crystal  symmetry  system  functional  remark  result
LiLa2AgO2Se2  P-4m2, No. 115  -  r2SCAN meta-GGA  -  V/N 19.5 Å³ per atom
AlSb  P42/mnm  neutral Al vacancy, 32-atom cell, Al-rich  MACE-MPA-0+D3(BJ) (machine-learned potential)  -  E_form 1.24 eV
Ba2MgAg3Zn4  P-4m2, No. 115  V(Ag) (q = 0) center (4-fold site), 30-atom cell  r2SCAN meta-GGA  -  average DOS within approximately ±0.4 eV of the Fermi level 0.555 states/eV per atom
Sc4IrPd3  P4/mmm, No. 123  -  r2SCAN+SOC  -  average DOS within approximately ±0.4 eV of the Fermi level 0.597 states/eV per atom
Ba3SrNb2O9  P-3m1  Cu substituting for Nb, 1 in 4  DFT (PBEsol)  -  calculated largest gap near EF 2.514 eV; calculated energy gap between occupied and unoccupied states 0.505 eV
HfTaVC2  R3m  neutral Hf vacancy, 35-atom cell  rMS-RPBEl  -  average DOS within approximately ±0.4 eV of the Fermi level 0.477 states/eV per atom
Ru2ZnO6  P4_2/mnm, No. 136  (100) surface plane, 9.1 Å film  HSE06 hybrid DFT  doubtful: it includes the strain energy of another functional's geometry  surface energy γ 0.78 J m⁻²
ikunolite (Bi4S3)  -  Bi(i) (q = 0) center, 28-atom cell, Bi-rich  r2SCAN+D3(BJ)-ATM  doubtful: it includes the strain energy of another functional's geometry  E_form 1.83 eV
CoNiCu2  P3m1, No. 156  (11-20) surface plane, 5.0 Å film  DFT (PBEsol)  -  magnetization M 0.59 μ_B/atom
K4AuCuAs2  C2/m, No. 12  Mg(Au) center, 1 in 4  r2SCAN meta-GGA  doubtful: the k-mesh, or the interpolation on it, may be too coarse  average nearest-neighbor distance at the 2-coordinate dopant site 2.543 Å
NbGa  I4_1/amd, No. 141  (101) surface plane, 10.7 Å film  PET-OMAD-S (machine-learned potential)  -  surface energy γ 2.30 J m⁻²
TaSn2Se6  C2/m  -  DFT-LDA  -  average DOS within approximately ±0.2 eV of the Fermi level 0.226 states/eV per atom
TiNbWAl  F-43m, No. 216  W(Nb) (q = 0) center, 32-atom cell, from the pure elements  r2SCAN-L  doubtful: it includes the strain energy of another functional's geometry  E_form 0.43 eV
Tl2RuCl2Br4  C2/m  (110) surface, 11.3 Å film  DFT (PBEsol)  -  magnetization M 0.22 μ_B/atom
Sn3Ge4Si5  Pm, No. 6  -  MS-PBEl  -  average DOS within approximately ±0.4 eV of the Fermi level 0.038 states/eV per atom
Ba3Cr2S6  R-3c, No. 167  -  HLE16  not the ground state  maximum local spin moment 3.766 μ_B
Cd3Zn2S3Te2  Cm, No. 8  Al(Cd) center (site 2 of 3), 1 in 9  DFT (PBEsol)  -  calculated largest gap near EF 0.620 eV; calculated energy gap between occupied and unoccupied states 0.000 eV
NaTaOCl4  C2/m, No. 12  two-dimensional (2D) nanosheet, 2 layers  r2SCAN+D3(BJ)  doubtful: the cells may differ in a second way, such as a distortion that only some of them made, so their differences needn't come from the stated change  calculated electronic band gap 3.48 eV
D019 Ni3In  -  Mg(Ni) center, 1 in 18  MACE-MPA-0 (machine-learned potential)  -  ΔE_sub -0.08 eV
LiCd2GaSe3S  Cm, No. 8  -  MACE-MPA-0 (machine-learned potential)  -  B0 38 GPa
PbCd2Se3  C2/c, No. 15  (010) surface plane, 12.3 Å film  DFT (PBEsol)  -  surface energy γ 0.34 J m⁻²
FeCo4Ni3B4  Amm2, No. 38  Ga(Ni) center (next to 4 B, 6 Co, 1 Fe and 4 Ni), 1 in 9  r2SCAN meta-GGA  -  average DOS within approximately ±0.4 eV of the Fermi level 0.581 states/eV per atom; near-EF spin polarization -47.77 %; total magnetic moment per cell 23.18 μ_B; maximum local spin moment 2.715 μ_B
RbHS  Cmcm  (100) surface, 12.2 Å film  HSE06 hybrid DFT  -  calculated minimum direct band gap 3.952 eV
Ti2Ge  I4/mmm, No. 139  -  r2SCAN meta-GGA  -  cell length a 3.677 Å; cell length c 14.34 Å